Simulation summary

Compound & Symmetry & System & Theory & Remark & Result \\
\hline
Sr3AlO & Pm-3m & - & PET-OMAD-S (machine-learned potential) & - & volume per atom 26.6 A^3/atom \\
Fe$_2$CuAl$_3$ & P4/mmm & under uniaxial strain of +0.75% in the [110] direction & TM & - & mean density of states in a window of roughly ±0.2 eV centred on E$_F$ 0.780 states/eV per atom; spin polarisation of the electronic states near the Fermi level -14.05 %; highest spin moment of any atom 0.075 Bohr magnetons \\
Ag5BiF8 & C2/m & - & PBEsol & - & formation energy from the elements -1.25 eV/atom \\
Hf2ReS3Te3 & P3m1 & - & vdW-DF3-opt2 & - & volume per atom 24.5 A^3/atom \\
CoInSi & P2$_1$/m & biaxial ε$_∥$ = +2%, (010) plane & PBEsol+DMFT & - & maximum long-time d-shell magnetic moment in the paramagnetic phase 0.112 Bohr magnetons; largest instantaneous d-electron local moment 1.335 Bohr magnetons; m*/m$_{band}$ 1.232 \\
Ru2InSn & P4/mmm & - & LDA & without LO-TO splitting & highest Γ-point phonon frequency 234 cm⁻¹ \\
TaNbSi & Fmmm & - & HISS+SOC & - & mean density of states in a window of roughly ±0.2 eV centred on E$_F$ 0.295 states/eV per atom \\
BaGeF$_4$ & Amm2 & - & LDA+SOC & - & electron band mass 0.63 m_e \\
Ca$_3$Ga$_2$O$_6$ & I4/mmm & under 6 GPa pressure & r²SCAN & - & ε$_s$ 24.6 \\
Cs$_2$CaTeS & Ima2 & - & HSE06 & - & volume per atom 44.6 A^3/atom \\
MgSc$_2$C & R-3m & at the lattice parameters of MgSc$_2$O & MACE-MPA-0 (machine-learned potential) & - & softest optical mode frequency at q = 0 (negative if unstable) 119.7 cm⁻¹ \\
In$_2$Ga$_3$Al$_2$Sb$_7$ & R3m & - & PET-MAD-S 1.6 (machine-learned potential) & - & B$_0$ 47 GPa \\
ordered Si$_{0.75}$Ge$_{0.25}$O$_2$ & P1 & - & HSE06 & - & ω$_{max}$(Γ) of the simulation cell 1178 cm⁻¹; mixing energy relative to SiO$_2$ and GeO$_2$ in the I-4 structure 7.162 meV per atom \\
wurtzite InAs & - & under uniaxial strain of -1% in the [11-20] direction & r²SCAN & - & mean lateral strain ε$_{lat}$ 0.268 % \\
Nb$_6$C$_3$N & R3 & - & HSE06 & doubtful: it includes the strain energy of another functional's geometry & formation energy from the elements -0.80 eV/atom \\
EuOH & R-3m & - & optPBE-vdW & - & volume per atom 13.9 A^3/atom \\
Ag$_8$BC$_3$ & Pm-3m & - & HISS & doubtful: it includes the strain energy of another functional's geometry & mixing energy relative to Ag$_2$B and Ag$_2$C in the Fm-3m structure -5.970 meV per atom \\
BeHg$_3$S$_4$ & P-43m & - & HSE06 & - & calculated E$_g$^dir 1.499 eV \\
AuBGeO4 & I-4 & - & HSE06 & - & formation energy from the elements -1.43 eV/atom \\
CrRh$_2$Sn & I4/mmm & under uniaxial strain of +1% in the [110] direction & TM & - & net magnetization 0.00 Bohr magnetons per atom \\
NbZrAg & I4mm & on the lattice of HfZrAg & HSE06 & - & calculated energy gap 0.00 eV \\
SrYAgSSe2 & Cmcm & - & DD-RSH-CAM & - & calculated energy gap 2.77 eV \\
Hg$_3$Zn$_3$SeTe$_5$ & P3m1 & - & PBEsol & - & volume per atom 30.2 A^3/atom \\
La$_4$In$_2$O & I4/mmm & - & r²SCAN & - & volume per atom 30.3 A^3/atom \\
SiSTe & R-3m & biaxial ε$_∥$ = -1.5%, (0001) plane & HSE06+D3(BJ) & - & calculated energy gap 0.00 eV \\
SrNiSi & P4/nmm & biaxial ε$_∥$ = +1%, (001) plane & HSE06 & - & softest optical mode frequency at q = 0 (negative if unstable) 71.59 cm⁻¹ \\
ordered Rb$_{0.5}$Na$_{0.5}$O$_3$ & C2/m & - & r²SCAN & - & crystallographic density D$_x$ 2.816 g/cm^3; ⟨d$_{NN}$⟩ 1.616 Å; lattice parameter a 6.825 Å; unit cell dimension b 5.428 Å; c-axis length 6.533 Å; β (conventional cell) 94.86 deg \\
PdPt4Ag4 & I4/mmm & - & r²SCAN & - & volume per atom 15.9 A^3/atom \\
YTeF & P6$_3$mc & - & PBEsol & - & Debye temperature from elastic constants 226.7 K \\
CdGaAlSeS2Te & P1 & - & HISS & - & calculated energy gap 3.00 eV \\
HfTiRuN$_3$ & I4mm & at the lattice parameters of HfTiNbN$_3$ & PBEsol & - & c-axis resistivity–mean free path product 56.08 10⁻¹⁶ Ω m² \\
Pd7Cu & Fm-3m & - & PBEsol & - & calculated energy gap 0.00 eV \\